Calculated properties

crystal & case & functional & remark & result \\
\hline
gaseous AsMe2(OSiMe3)⁻ & doublet, in loosely held pieces, anion of: dimethyl(trimethylsiloxy)arsine & ωB97X-D3(BJ) & the ion is at best metastable & Hirshfeld charge q(As) 0.02 e; Hirshfeld spin population on the As atom 0.73 \\
gaseous AsH2(NiPr2)⁻ & doublet, anion of: (diisopropylamino)arsine & ωB97X-D3(BJ) & the ion is at best metastable & Hirshfeld charge q(As) -0.25 e; Hirshfeld charge on each terminal H atom bonded to the central As -0.06 e; Hirshfeld charge of the NiPr₂ ligand -0.63 e; Hirshfeld spin population on the As atom 0.55; Hirshfeld spin on each terminal H bound directly to the central As 0.02; spin population on the N(iPr)2 ligand (Hirshfeld) 0.42 \\